GGA-PBEsol gives Y2NiZn in P21/m a V/N of 21 Å³ per atom.